DFT results

With r2SCAN+rVV10, we obtain for Eu1 I3 Tl1 (Cmcm) a magnetisation of 0.40 T.

Calculations on Co3 N1 Ta3 (Fd3̄m) with r²SCAN yield a magnetisation of 0.61 T and a spin polarisation at Fermi level of 3 %.

With r²SCAN, we obtain for Fe1 Pd1 Si1 (P4/nmm) a magnetisation of 0.58 T and a spin polarisation at Fermi level of -62 %.

Calculations on Cl2 Fe1 H2 O2 Yb1 (Cm) with r2SCAN+U+rVV10 yield a magnetisation of 0.41 T and a spin polarisation at Fermi level of -99 %.

With r2SCAN+U, we obtain for Co1 Li4 Mn3 O8 (C2/m) a magnetisation of 0.65 T.

Calculations on Br6 Gd1 Rb3 (C2) with r2SCAN+rVV10 yield a magnetisation of 0.19 T.

Calculations on C₁₂H₁₆Cl₂CuN₈ (C2/c) with r2SCAN+rVV10 yield a magnetisation of 0.030 T.

With r2SCAN+U, we obtain for Br2 I4 Tl2 U1 (C2/m) a magnetisation of 0.061 T.